Simulation summary

compound & space group & case & functional & remark & result \\
\hline
indium gallium zinc oxide (ZnInGaO4) & Cmcm & Al atom occupying a Zn lattice site, in the growth that favours it most & r2SCAN with HSE06 band edges & further charges may be stable & formation energy with Fermi level at valence band top (charge 0) 0.66 eV \\
fergusonite lutetium tantalate & C2/c & W atom occupying a Ta lattice site, in the growth that favours it most & r2SCAN with HSE06 band edges & - & formation energy with Fermi level at valence band top (charge +1) -3.46 eV; formation energy with Fermi level at valence band top (charge 0) 0.48 eV; formation energy with Fermi level at valence band top (charge -1) 5.15 eV \\
pyrite-type tin dioxide & Pa-3 & Hf atom occupying a Sn lattice site, in the growth that favours it most & r2SCAN with HSE06 band edges & further charges may be stable & formation energy with Fermi level at valence band top (charge 0) 0.48 eV \\
Ba4TiN4 & P-1 & S on N's site, site 2i at 0.08 0.64 0.14, in equilibrium with the phases into which the crystal would decompose & r2SCAN with HSE06 band edges & further charges may be stable & formation energy with Fermi level at valence band top (charge +1) 0.19 eV; formation energy with Fermi level at valence band top (charge 0) 1.47 eV \\
inverse spinel zinc orthostannate & P4122 & Sn antisite on the Zn site, site 4a at 0 0.22 0, in the growth that favours it most & r2SCAN with HSE06 band edges & further charges may be stable & formation energy with Fermi level at valence band top (charge 0) 1.27 eV \\
SnBi12O20 & I23 & Mn atom occupying a Sn lattice site, in the growth that favours it most & r2SCAN with HSE06 band edges & - & formation energy with Fermi level at valence band top (charge 0) 0.12 eV \\
WSrON2 & P1 & Sr vacancy, site 1a at 0.49 0.53 0.48, in equilibrium with the phases into which the crystal would decompose & r2SCAN with HSE06 band edges & - & formation energy with Fermi level at valence band top (charge +4) 1.27 eV \\
Ta2Ca4O9 & P21/c & Ca antisite on the Ta site, site 4e at 0.33 0.51 0.16, in the growth that favours it most & r2SCAN with HSE06 band edges & - & formation energy with Fermi level at valence band top (charge +3) -0.15 eV \\
Ti2HfCaO7 & P-1 & Hf vacancy, site 2i at 0.25 1.0 0.48, in the growth that favours it most & r2SCAN with HSE06 band edges & - & formation energy with Fermi level at valence band top (charge +4) 0.09 eV; formation energy with Fermi level at valence band top (charge +3) 1.39 eV; formation energy with Fermi level at valence band top (charge +1) 3.52 eV \\
BaSi7P10 & P1 & Mn atom occupying a Si lattice site, site 1a at 0.41 0.3 0.74, in the growth that favours it most & r2SCAN with HSE06 band edges & further charges may be stable & formation energy with Fermi level at valence band top (charge +1) 1.20 eV \\
Na2RbBO3 & Pmmn & Rb antisite on the Na site, in the growth that favours it most & r2SCAN with HSE06 band edges & - & formation energy with Fermi level at valence band top (charge 0) 0.81 eV \\
Ca3AsN & Pnma & Eu atom occupying a Ca lattice site, site 4c at 0.01 0.25 0.04, in the growth that favours it most & r2SCAN with HSE06 band edges & - & formation energy with Fermi level at valence band top (charge +1) -0.57 eV; formation energy with Fermi level at valence band top (charge 0) 0.24 eV \\